When the reaction O-H* + butanal → O-(butanal·H)* on amorphous SiO2 surface with an OH density of 4.1 nm⁻² (1.45 nm² cell, gas at 10 Pa) is calculated with transition-state theory on rev-vdW-DF2//r2SCAN+rVV10 (remark: this method missed its lab check on sticking probabilities; one patch of a glass that a learned potential made; the product can fall back, so it assumes a further step that takes 1 s; the slab has a lower form), the log10 of the net rate per site in s⁻¹, ignoring competing reactions (150 °C) is -8.0, the log10 of the net rate per site in s⁻¹, ignoring competing reactions (250 °C) is -9.3, the log10 of the net rate per site in s⁻¹, ignoring competing reactions (350 °C) is -10.1 and the log10 of the net rate per site in s⁻¹, ignoring competing reactions (450 °C) is -10.7.